First-principles data

Within PET-OMAD-S (machine-learned potential), AgCu2 (P63/mmc, #194) (remark: without LO-TO splitting) is found to have a maximum zone-center phonon frequency (no LO-TO splitting) of 235 cm^-1.
Within PBEsol, VFe8 (I4/mmm) (-1.5% biaxial strain in the (001) plane) (remark: doubtful) is found to have a volume of 10.9 Å^3/atom.